First-principles data

With PBEsol, we obtain for the trigonal Mg₂Pd₃Sb(101̄0) surface (P3̄m1, #164) (d_slab = 3.9 Å) a surface energy of 1.2 J/m2.
With HSE06, we obtain for the (11-20) surface of WMoGe2 (P-6m2) (6.3 Å film) (remark: doubtful: it includes the strain energy of another functional's geometry) a surface energy of 2.4 J/m2.